VS2 (R-3m), -0.8% biaxial strain in the (0001) plane by r2SCAN+D3(BJ) → unit cell dimension a 3.144 Å, unit cell dimension c 17.90 Å, density 3.740 g/cc, average distance from each atom to its closest neighbor 2.331 Å, minimum first-shell distance around V 2.331 Å, longest V–neighbour distance in the first coordination sphere 2.331 Å
Zn6S5Se (P3m1, no. 156) by DFT (r2SCAN) → unit cell dimension a 3.841 Å, unit cell dimension c 18.86 Å, density 4.352 g/cc, average distance from each atom to its closest neighbor 2.341 Å
MgGaP (P4/nmm, no. 129) by DFT (r2SCAN) → unit cell dimension a 3.680 Å, unit cell dimension c 8.568 Å, density 3.578 g/cc, average distance from each atom to its closest neighbor 2.411 Å
KNaMg2As2 (P4mm, no. 99) by DFT (r2SCAN) → unit cell dimension a 4.477 Å, unit cell dimension c 7.474 Å, density 2.888 g/cc, average distance from each atom to its closest neighbor 2.893 Å